Simulation summary

We ran PET-MAD-S 1.6 (machine-learned potential) on Al$_{2}$Nb$_{4}$CN (P-3m1) and found that its modulus of rigidity (Hill average) is 113.5 GPa, its VRH Young's modulus is 281.1 GPa, its elastic tensor component C$_{11}$ is 314.5 GPa, its elastic tensor component C$_{12}$ is 103.0 GPa, its elastic tensor component C$_{13}$ is 120.6 GPa and its elastic tensor component C$_{33}$ is 296.7 GPa.